Computed values

Formula & Symmetry & System & Method & Result \\
\hline
Ca$_3$OTe$_2$ & P-3m1 & - & SevenNet-0 (machine-learned potential) & formation enthalpy -1.85 eV per atom \\
NbI$_5$ & P-1 & at a pressure of 4 GPa & DFT-LDA & direction-averaged hole mass m$_h$ (harmonic mean) 0.397 mₑ \\
MnCs$_2$Br$_4$ & I4/mmm & in the Cs$_2$MnCl$_4$ lattice & DFT (r2SCAN) & total magnetic moment per atom 0.71 μB/atom \\
SnCuLiMgSTe$_3$ & P1 & - & rSCAN & computed direct gap E$_g$,dir 0.859 eV \\
RuTi3Al4 & P4/mmm & - & hybrid DFT (HSE06) & bulk modulus K 141 GPa \\
Pd$_{12}$Hf$_2$TiSc & I4/mmm & - & hybrid DFT (HSE06) & density of states N(E) averaged over approximately E$_F$ ± 0.4 eV 0.088 states/eV per atom \\
BiPd$_6$Pb & Amm2 & - & MACE-MPA-0 (machine-learned potential) & atomic volume 17.7 Å³/atom \\
Sn$_2$NiPd$_4$Ag & Amm2 & - & DFT (PBEsol) & density ρ 11.09 g cm⁻³; average distance from each atom to its closest neighbor 2.741 Å; length of lattice vector a 4.553 Å; length of lattice vector b 5.674 Å; lattice constant c 9.618 Å; mean Ag-site bond distance (CN = 12) 2.809 Å \\